Calculated properties

Compound & Space group & Case & Theory & Result & measured \\
\hline
MgSb2O6 & P-31m & - & r2SCAN+rVV10 & shear modulus 73 GPa; Young's modulus 187 GPa & - \\
TbMgGa & P-62m & (11-20) surface & r2SCAN+rVV10 & surface energy 1.40 J/m2 & - \\
NaCu7Ga8O16 (sodium copper gallium oxide) & P1 & - & hybrid DFT (HSE06) & theoretical band gap 1.64 eV & - \\
NaScHfO4 & Pmc21 & - & DFT (r2SCAN) & bulk modulus 127 GPa & - \\
Ag2InBS4 & I-4 & - & hybrid DFT (HSE06) & volume 20.3 Å³/atom & - \\
Ti5Sn4 intermetallic & P63/mcm & (11-20)-oriented surface & DFT (r2SCAN) & surface energy 1.34 J/m2 & - \\
CrSn15Te16 (chromium tin telluride) & Im-3m & - & r2SCAN+rVV10 & density 6.46 g/cm³; energy above competing phases 22 meV/atom; cohesive energy 3.26 eV/atom; states at Fermi level 0.14 per eV per atom & - \\
Ta4NiAl & P4/mcc & - & DFT (r2SCAN) & bulk modulus 204 GPa & - \\
MoO2 (molybdenum oxide) & Pnma & - & r2SCAN+U & energy of formation -1.97 eV/atom & MoO2 (P21/c): formation enthalpy -142.8 kcal/mol \\
InGa3As4 & P-43m & - & hybrid DFT (HSE06) & theoretical least direct gap 1.00 eV & In0.25Ga0.75As (alloy, F-43m): band gap 1.18 eV (film, strained on GaAs, optical measurement) \\
HfZrN & Pmn21 & - & DFT (r2SCAN) & volume 15.8 Å³/atom & - \\
Ba3Y2O6 & I4/mmm & - & HSE06 with spin-orbit coupling where it matters, over all directions & mean electron mass 1.28 m_e & - \\